{"formula": "N in place of one W atom in the top plane of the W(110) surface", "case": "N relaxes off the site", "xc": "r2SCAN+rVV10 on rescaled rev-vdW-DF2 geometries", "remark": "the same calculation in rev-vdW-DF2 missed its lab check on pure metals; metastable, as the impurity lies lower away from the site", "energy change on replacing one tungsten atom with nitrogen drawn from gaseous NH3 less 3/2 H2, the removed atom going to solid tungsten [eV]": 0.90, "E_segr from a like site at 4.4 Å depth to this site (negative if exothermic) [eV]": -2.40}
{"formula": "alpha-quartz SiO2", "sg": "P3221", "case": "P on Si's site next to P on Si's site, charge +1, spin 1/2, about C1 symmetry, nucleus: Si with 4 O at 1.60 to 1.64 Å, 3.01 Å from the atom with the most spin", "xc": "r2SCAN on HSE06 geometries", "remark": "this charge is never the stable one; the isotropic part lacks core polarization", "Si-29 contact hyperfine constant [MHz]": 2.86, "anisotropic part b of the silicon-29 hyperfine interaction (where A∥ = a + 2b) [MHz]": -0.80}
{"formula": "one Ar atom on free-standing pristine hexagonal bilayer SiO2", "xc": "HSE06-D3(BJ) on r2SCAN+rVV10 geometries", "remark": "r2SCAN+rVV10 missed its lab check on the few such cases measured; partly strain, at r2SCAN+rVV10's lattice constant", "permeation TS energy (gas-phase reference) [eV]": 1.20, "permeation barrier from the physisorbed state [eV]": 1.32, "height of the highest peak of the crossing energy profile above the well within the opening [eV]": 1.05}
{"formula": "the reaction SiCl(CH3)3* → SiCl(CH3)2* + CH3* on Ru(0001)", "xc": "optB88-vdW//rev-vdW-DF2", "remark": "not checked against measurements", "reaction energy with each species adsorbed separately [eV]": -0.87}
{"formula": "(012) twin grain boundary in MnP-structure NiSi", "xc": "DFT (PBEsol)", "remark": "not checked against measurements", "EGB [J m⁻²]": 0.937}
{"formula": "monoclinic hafnium dioxide", "sg": "P21/c", "case": "defect pair of a H interstitial defect and Ti replacing Hf, charge 0, spin 1/2, about C1 symmetry, nucleus: Hf with 7 O at 2.05 to 2.25 Å, 3.4 Å from the atom with the most spin", "xc": "HSE06 hybrid DFT", "integrated spin magnetization in the atom's Voronoi volume [electrons]": 0.001, "atomic d spin population ρd (PAW sphere) [electrons]": 0.001}
{"formula": "ordered In0.125Al0.875N", "sg": "Cm", "case": "Ti interstitial defect, ordered alloy phase, element-referenced titanium chemical potential: -3.77 eV", "xc": "r2SCAN with HSE06 band edges", "remark": "a lower state may be missing; an unsure finite-size correction; not checked against measurements", "defect formation energy of the +4 charge state for EF at the valence band edge [eV]": -0.52, "defect formation energy of the +3 charge state for EF at the valence band edge [eV]": 0.48, "formation energy with the Fermi level at midgap [eV]": 7.28}
{"formula": "3C-silicon carbide", "case": "defect pair of a H interstitial defect and N replacing C, lowest formation energy configuration for each q", "xc": "HSE06 hybrid DFT", "remark": "not checked against measurements", "formation energy relative to the unstrained crystal at -1.5% hydrostatic volume strain, defect charge 0 [meV]": -11, "formation energy relative to the unstrained crystal at +1.5% hydrostatic volume strain, defect charge 0 [meV]": 10, "strain-induced change in formation energy of the defect in charge state 0, most favourable orientation, (001) biaxial strain of -2% [meV]": -30, "strain-induced change in formation energy of the defect in charge state 0, most favourable orientation, (001) biaxial strain of +2% [meV]": 15, "formation energy at -1% strain under [110] uniaxial stress relative to the unstrained crystal, charge state 0, energetically most favourable orientation [meV]": -24, "formation energy at +1% strain under [110] uniaxial stress relative to the unstrained crystal, charge state 0, energetically most favourable orientation [meV]": -7}
{"formula": "β-ZrF4(100) slab", "case": "reaction Zr* + F* + CH4(g) → Zr(CH3)* + HF(g) at a top Zr atom (originally bonded to 6 F), cell area 1.54 nm²", "xc": "HSE06-D3(BJ)//r2SCAN+rVV10", "remark": "not checked against measurements", "ΔE_uptake of the ligand [eV]": 2.26}
{"formula": "glassy Ta2O5", "case": "one H2O molecule, at the TS, bottleneck of one cell, ring = 5 Ta + 5 O, d(bottleneck center–nearest atom) = 1.7 Å in the unperturbed host, guest–host d_min = 1.77 Å for H···O", "xc": "r2SCAN+rVV10", "remark": "a learned potential made the glass; for the intact gas, which may also react with the glass; a lower path may be missing", "ω_harm of the guest (7th highest mode, fixed host) [1/cm]": 420, "ω_harm of the guest (8th highest mode, fixed host) [1/cm]": 360}
{"formula": "bare amorphous Al2O3 surface", "case": "(dimethylamino)trimethylsilane adsorbed, 1.11 nm² supercell, gas pressure 10 Pa", "xc": "transition-state theory on rev-vdW-DF2//r2SCAN+rVV10", "remark": "this method missed its lab check on desorption; one patch of a glass that a learned potential made", "lg θeq for molecular adsorption at 250 °C, with no reactions considered": -0.1}
{"formula": "gas-phase reaction TaCl4Br → TaCl3Br + Cl", "xc": "ωB97M-V//PBE0-D3(BJ)", "DH_298 (bond dissociation enthalpy) [kJ/mol]": 338.5, "Gibbs free energy of reaction at 298 K and 1 bar [kJ/mol]": 294, "Gibbs free energy of reaction at 500 K and 1 bar [kJ/mol]": 264, "Gibbs free energy of reaction at 700 K and 1 bar [kJ/mol]": 234}
{"formula": "CH2 on the (321) surface of molybdenum", "xc": "rev-vdW-DF2", "closest C(ads)–Mo(surf) contact [angstrom]": 2.18, "closest H(ads)–Mo(surf) contact [angstrom]": 2.06, "longest C-H bond length in the adsorbate [angstrom]": 1.15}
{"formula": "Ge–H bond rupture by H2O attack on the Ge model cluster GeH(GeH3)2–H in liquid water", "case": "direct reaction in pure water with 3 more waters included explicitly, no intermediate adduct", "xc": "ωB97M-V/C-PCM//B3LYP-D4", "remark": "this method missed its lab check; ωB97M-V's barriers for Ge and SiGe are far above those from measured etch rates", "Gibbs energy of activation at 25 °C taken as the largest increase from the reactants or any preceding minimum [kJ/mol]": 199.9, "log10 of the Eyring rate constant per bond (s⁻¹) in pure water at 25 °C": -22.2}
{"formula": "reaction Al(acac)(CH3)2* → Al(acac)(CH3)* + CH3* on Al/Co-terminated CoAl(110)", "case": "acac: acetylacetonate", "xc": "optB88-vdW//rev-vdW-DF2", "remark": "this method puts whole depositions too far uphill; the program warned about an electronic state", "reaction energy with each species adsorbed separately [eV]": -0.45}
{"formula": "gas-phase reaction SiPhCl3 → SiCl3 + Ph", "xc": "PBE0-D3(BJ)", "remark": "not checked against measurements", "DH_298 (bond dissociation enthalpy) [kJ/mol]": 411.1, "ΔS(298 K, 1 bar) for the reaction [J/(mol K)]": 180}
{"formula": "gaseous ZrCp2", "case": "name: bis(cyclopentadienyl)zirconium", "xc": "binary-encounter-Bethe (BEB) theory on Hartree-Fock orbitals with an ωB97M-V threshold", "remark": "not checked against measurements; Hartree-Fock's electronic state may differ from DFT's", "Maxwell-averaged electron ionisation rate coefficient ⟨σv⟩ at Te = 2 eV [m³/s]": 3.5e-15, "Maxwell-averaged electron ionisation rate coefficient ⟨σv⟩ at Te = 3 eV [m³/s]": 1.5e-14, "Maxwell-averaged electron ionisation rate coefficient ⟨σv⟩ at Te = 5 eV [m³/s]": 6e-14, "Maxwell-averaged electron ionisation rate coefficient ⟨σv⟩ at Te = 10 eV [m³/s]": 2.3e-13}
{"formula": "low-density amorphous InGaZnO4 (5.24 g/cm³) with one O atom replaced by Cl", "case": "on a fourfold O site with Zn (1.99, 2.00 Å) and In (2.05, 2.16 Å) neighbors in the pristine host, Fermi energy at the conduction band edge, with respect to ½Cl2 and ½O2", "xc": "r2SCAN meta-GGA", "remark": "a learned potential made the glass; not checked against measurements; one site in one model; includes a lasting rearrangement of the glass", "formation energy at charge +1 [eV]": 1.00}
{"formula": "C11b WSi2 (201)[010] symmetric tilt grain boundary", "xc": "RPBE", "remark": "not checked against measurements; a lower structure may exist", "work of separation [J m⁻²]": 3.03}
{"formula": "AlN(10-10), with one NH2 on each top Al and one H on each top N", "case": "band of the rock of CH3 bonded to N (mixed with the Hf-N stretch of N bonded to two C and Hf; the 3rd highest in wavenumber of 3 such; one mode per cell) at the reacting site after the step N-H* + Hf(NMe2)4 → N-Hf(NMe2)3* + HNMe2, 0.9 nm² cell", "xc": "DFT (PBEsol)", "remark": "the product may have lower forms", "harm. freq. [1/cm]": 514}
{"formula": "cubic diamond (carbon)", "case": "Pd at a substitutional site, charge state +2, free-carrier scattering neglected, defect concentration 1 × 10²⁰ cm⁻³", "xc": "PBEsol (partly with r2SCAN force constants) + T-matrix and Boltzmann transport", "remark": "the same calculation in r2SCAN missed its lab check on dopants that give free carriers; from a small supercell, whose images affect the defect strongly", "κ_lat at room temperature with the defects modeled as pure mass disorder [W/mK]": 542, "lattice thermal conductivity κL at room temperature including only the force-constant perturbation of the defect [W/mK]": 873}
{"formula": "bixbyite In2O3", "sg": "Ia-3", "case": "vacancy of In, charge 0, spin 1/2, on the In site with 6 O at a mean 2.19 Å, about C2 symmetry, nucleus: In with 5 O at 2.05 to 2.21 Å, 3.16 Å from the atom with the most spin, mean of 2 alike", "xc": "DD-PBE0 on HSE06 geometries", "remark": "the isotropic part lacks core polarization", "indium-115 isotropic HFC constant [MHz]": -7.11, "¹¹⁵In anisotropic HF coupling A_aniso (A∥ = A_iso + 2A_aniso) [MHz]": 0.36}
{"formula": "amorphous In-Ga-Zn oxide (In:Ga:Zn = 4:2:3)", "case": "metal atom (of those within 4 Å) whose 1s level changes most at an O vacancy (charge +2)", "xc": "LAK ΔSCF on r2SCAN geometries", "remark": "not checked against measurements; a learned potential made the glass; without the cell's charged background, about 0.2 eV higher per unit of positive charge; some sites include a lasting rearrangement of the glass", "ΔEB(In 3d) relative to the In average in the defect-free film (mean of 8 sites where the atom is In) [eV]": 0.54, "minimum In 3d core-level binding-energy shift over 8 In sites (relative to the In mean in the defect-free film) [eV]": 0.35, "In 3d binding energy minus its mean over In atoms in the defect-free film, highest of 8 sites where the atom in question is In [eV]": 0.72, "mean shift in In 3d core-electron binding energy (ΔCEBE) across the 3 sites whose first coordination shell is 4 O, measured from the In average in the defect-free film [eV]": 0.62, "mean shift in In 3d core-electron binding energy (ΔCEBE) across the 5 sites whose first coordination shell is 5 O, measured from the In average in the defect-free film [eV]": 0.49}
{"formula": "gaseous NiCl2(SMe2)⁺", "case": "doublet, cation of: dichloro(dimethyl sulfide)nickel", "xc": "ωB97X-D3(BJ)", "remark": "a ground state's spin is unsure", "Hirshfeld charge q(Ni) [e]": 0.37, "Hirshfeld (stockholder) charge of each Cl atom [e]": -0.06, "Hirshfeld charge on the dimethyl sulfide ligand [e]": 0.74, "Ni Hirshfeld spin population": 1.09, "Hirshfeld spin population on each Cl atom": 0.09, "Hirshfeld spin population on the dimethyl sulfide ligand": -0.26}
{"formula": "NiSi2 (nickel disilicide)", "sg": "Fm-3m", "xc": "RPBE//rev-vdW-DF2", "remark": "not checked against measurements", "Gibbs formation energy at 200 °C, harmonic phonons [eV/atom]": -0.325, "Gibbs formation energy at 300 °C, harmonic phonons [eV/atom]": -0.326, "Gibbs formation energy at 400 °C, harmonic phonons [eV/atom]": -0.327}
{"formula": "gas-phase dipolar dissociation e⁻ + ReO2(NH2) → ReO2⁻ + NH2⁺ + e⁻", "xc": "PBE0-D3(BJ)//ωB97X-D3(BJ)", "remark": "not checked against measurements", "thermodynamic threshold energy at 0 K [eV]": 13.30}
{"formula": "the aqueous cleavage of the Si-O bond of Si(OH)F2-OSiH3 (a cluster model of SiO2) by NH3", "case": "3 further explicit waters, etchant at 1 mol/L, associative path", "xc": "DLPNO-CCSD(T)/CBS//B3LYP-D4 plus ωB97M-V/SMD solvation", "remark": "this method missed its lab check", "ΔG(separated reactants → reactant complex) at 25 °C [kJ/mol]": 1.4, "Gibbs free energy change at 25 °C from the separated reactants to transition state 1 (Si-N bond-forming step) [kJ/mol]": 38.3, "relative free energy ΔG of the adduct IM1 at 25 °C (separated reactants taken as zero) [kJ/mol]": 12.0, "Gibbs energy at 25 °C of the second transition state, where the silicon–oxygen bond forms, referenced to infinitely separated reactants [kJ/mol]": 47.9, "ΔG of the second intermediate vs. separated reactants (adduct, 25 °C) [kJ/mol]": 36.2, "Gibbs free energy change at 25 °C from the separated reactants to the third transition state (3 H transfers) [kJ/mol]": 74.6}
{"formula": "CH_ad → Cad + H_ad on Co/Si-terminated CoSi(100)", "xc": "harmonic transition-state theory on r2SCAN+rVV10//rev-vdW-DF2", "remark": "the same calculation in rev-vdW-DF2 missed its lab check on barriers; the surface itself rearranges; the slab's lower magnetic state isn't used", "common logarithm of the rate constant of the back reaction in s⁻¹ per site, at 300 °C and unit coverages": 7.1}
{"formula": "uncovered (111) face of rhodium", "case": "N atom (bonded to 2 C and Si, and to Rh of the surface) of intact adsorbed SiMe3(NMe2), 1.01 nm⁻² coverage", "xc": "PBEsol ΔSCF on r2SCAN+rVV10 geometries", "remark": "not checked against measurements", "shift in nitrogen 1s binding energy, after adding the work function of the surface without adsorbate, from that of N bonded to 2 C and one Si in N,N-dimethyltrimethylsilylamine vapour [eV]": 0.71}
{"formula": "gas-phase reaction Ti(C5Me5)(OMe)3 + H2 → Ti(C5Me5)H(OMe)2 + MeOH", "xc": "transition-state theory on ωB97M-V//PBE0-D3(BJ)", "remark": "not checked against measurements", "log10 of the pseudo-first-order rate coefficient (s⁻¹) at 200 °C under 100 Pa of the co-reactant": -11.2, "log10 of the pseudo-first-order rate coefficient (s⁻¹) at 300 °C under 100 Pa of the co-reactant": -8.6, "log10 of the pseudo-first-order rate coefficient (s⁻¹) at 400 °C under 100 Pa of the co-reactant": -6.8}
{"formula": "clean NiAl(110)", "case": "Cl atom (in Cl2HSi; bonded to Si; one of 2 alike) of reacted SiHCl3 (split into Cl2HSi (on Ni) and Cl (on Al and Ni)), 1.08 nm⁻² coverage", "xc": "PBEsol ΔSCF on r2SCAN+rVV10 geometries", "remark": "its lab check passed, but had no case like this; other products may be lower", "EB(Cl 2p3/2) (EF = 0, calibrated to one experimental line) [eV]": 199.15}
{"formula": "gaseous SiCl(NH2)3", "case": "name: triaminochlorosilane", "xc": "PBE0-D3(BJ)//ωB97X-D3(BJ)", "remark": "not checked against measurements; the ion is at best metastable", "adiabatic electron affinity (anion is a weakly bound complex of fragments) [eV]": -0.76, "VDE (anion optimizes to a loose complex of fragments) [eV]": 3.12}